DFT results

We ran PBEsol on r²SCAN geometries on slip by 1/2[1-10] on (111) in GaSb [F-43m] (in the shuffle set, under 2% compressive biaxial strain in the plane) (remark: not checked against measurements) and found that its unstable stacking fault energy (relaxed only along the normal) is 802 mJ/m².
We ran harmonic transition-state theory on RPBE//rev-vdW-DF2 on decomposition of adsorbed CH3CH(CH3)NCCHNC(CH3)CH3 to adsorbed CH3CH(CH3)NCCH and adsorbed CH3C(CH3)N on Co/Si-terminated CoSi(100) (remark: the barrier may be too low, as DFT didn't follow the whole path) and found that its log10 of the forward rate constant in s⁻¹ (200 °C) is -0.4, its log10 of the forward rate constant in s⁻¹ (300 °C) is 2.1, its log10 of the forward rate constant in s⁻¹ (400 °C) is 3.8, its log10 of the backward rate constant in s⁻¹ (300 °C, per site at unit coverages) is -5.9 and its log10 of the reaction probability per collision from the gas (300 °C) is -9.7.